Computed values

* (101) face of alpha-cristobalite SiO2 carrying 4.9 hydroxyls per square nanometre as single silanols, C atom (in C7H9MgO3; bonded to O and 3 C) of the adsorbed product of the step O-Mg(EtCp)* + O3 → O-Mg(EtCpO3)* (earlier: Mg(EtCp)2 binds at O-H and loses EtCp as EtCpH), surface coverage 0.61 nm⁻²: r2SCAN+rVV10 (remark: the product may have lower forms) bond length C-O 1.44 Å, shortest bond length C-C 1.52 Å, longest bond length C-C 1.58 Å, height above the adsorbate-free surface's top heavy atom 2.5 Å
* Si0.5Ge0.5(100)-(2×1), with one H on each dimer atom, C atom (in C4H9O; bonded to O and 3 C) of reacted tBuOH (split into C4H9O (on Si) and H (on Ge)), coverage 0.82 per nm²: r2SCAN+rVV10 (remark: one random arrangement of the alloy; other products may be lower) bond length C-O 1.45 Å, bond length C-C 1.52 Å, height above the adsorbate-free surface's top heavy atom 2.8 Å